Simulation summary

Task: estimate the harmonic transition-state theory on RPBE//rev-vdW-DF2 result for the reaction Rh(chd)* + O* → Rh* + cyclo[CH(O)CHCH2CH2CHCH]* on Rh(211) (chd: 1,3-cyclohexadiene) (remark: the barrier may be too low, as DFT didn't follow the whole path).
Answer: log10 of the forward reaction rate per site in s⁻¹ at unit coverages and 200 °C -17.9, log10 of the forward reaction rate per site in s⁻¹ at unit coverages and 300 °C -12.6, log10 of the forward reaction rate per site in s⁻¹ at unit coverages and 400 °C -8.8 and log10(k_rev/s⁻¹) at 300 °C, per site at unit coverages 1.4

Task: estimate the harmonic transition-state theory on rev-vdW-DF2 result for scission of surface-bound CH3C(CH)(CH3)NH2 into surface-bound CH3C(CH)CH3 and NH2 on Cu(111) (remark: this method missed its lab check on barriers).
Answer: log10 k_fwd (s⁻¹) at 200 °C 2.1, log10 k_fwd (s⁻¹) at 300 °C 4.2, log10 k_fwd (s⁻¹) at 400 °C 5.6 and log10(k_rev/s⁻¹) at 300 °C, per site at unit coverages 3.7